Calculated properties

Compound & Symmetry & Functional & Remark & Result \\
\hline
Zn₂Fe₃VO₈ & C2/m, monoclinic & r2SCAN & - & avg. spin mag. moment per V (own + induced) 1.71 μ_B \\
Cs₃RbTc₂O₈ & C2/m, monoclinic & r2SCAN & Some of its fitted couplings may be false, so none of these values can be relied on & avg. spin mag. moment per Tc (own + induced) 1 μ_B \\
YCrO₃ & R3̄c, rhombohedral & r2SCAN & - & avg. spin mag. moment per Cr (own + induced) 2.93 μ_B \\
Co₃V(PO₄)₄ & Pm, monoclinic & r²SCAN+U & - & avg. spin mag. moment per V (own + induced) 1 μ_B \\
NaTlMnCl₄ & P2₁/m, monoclinic & r²SCAN+U+rVV10 & - & avg. spin mag. moment per Mn (own + induced) 5 μ_B \\
CaFeRuAs₂ & I4̄m2, tetragonal & r2SCAN & - & avg. spin mag. moment per Fe (own + induced) 2.75 μ_B \\
FePS₃ & P1̄, triclinic & r2SCAN & - & avg. spin mag. moment per Fe (own + induced) 3.93 μ_B \\
V2AuSn & I4/mmm & r2SCAN & - & avg. spin mag. moment per V (own + induced) 2.16 μ_B \\
CaMnOSe & Pnma, orthorhombic & r2SCAN & - & avg. spin mag. moment per Mn (own + induced) 5 μ_B \\
alpha-MnCl₂·4H₂O & - & r²SCAN+U+rVV10 & - & avg. spin mag. moment per Mn (own + induced) 5 μ_B \\
Pd₂RhO₄ & C2/m, monoclinic & r2SCAN & - & avg. spin mag. moment per Rh (own + induced) 0.93 μ_B \\
MnInAlSe₄ & I4̄, tetragonal & r²SCAN+rVV10 & - & avg. spin mag. moment per Mn (own + induced) 5 μ_B \\
CaMnSn & P4/nmm, tetragonal & r2SCAN & - & avg. spin mag. moment per Mn (own + induced) 4.56 μ_B \\
KCd2MoF8 & P2/m & r²SCAN+U & - & avg. spin mag. moment per Mo (own + induced) 3 μ_B \\
CsBiFeCl₆ & C2, monoclinic & r²SCAN+U+rVV10 & - & avg. spin mag. moment per Fe (own + induced) 4 μ_B \\
NiCo₂FeSe₆ & R3, rhombohedral & r2SCAN & - & avg. spin mag. moment per Fe (own + induced) 2.26 μ_B \\
Cs₂VBr₅Cl & Fmm2, orthorhombic & r²SCAN+U+rVV10 & - & avg. spin mag. moment per V (own + induced) 1 μ_B \\
Sr4CoRuO8 & Cmmm & r²SCAN+U & - & avg. spin mag. moment per Co (own + induced) 4 μ_B; avg. spin mag. moment per Ru (own + induced) 3 μ_B \\
Ba₂RhF₈ & C2/m, monoclinic & r2SCAN & - & avg. spin mag. moment per Rh (own + induced) 1 μ_B \\
Lu₂Cu(SO₄)₂(TeO₃)₂ & P1̄, triclinic & r²SCAN+U & - & avg. spin mag. moment per Cu (own + induced) 1 μ_B \\
CuIrTeO₆ & P3̄1c, trigonal & r2SCAN & - & avg. spin mag. moment per Cu (own + induced) 0.88 μ_B; avg. spin mag. moment per Ir (own + induced) 1.11 μ_B \\
CsKCo₂Cl₈ & P1̄, triclinic & r²SCAN+U+rVV10 & - & avg. spin mag. moment per Co (own + induced) 4 μ_B \\
NaMnSb & P4/nmm, tetragonal & r2SCAN & - & avg. spin mag. moment per Mn (own + induced) 4.61 μ_B \\
TlAgMnI4 & I-4 & r²SCAN+U+rVV10 & - & avg. spin mag. moment per Mn (own + induced) 5 μ_B \\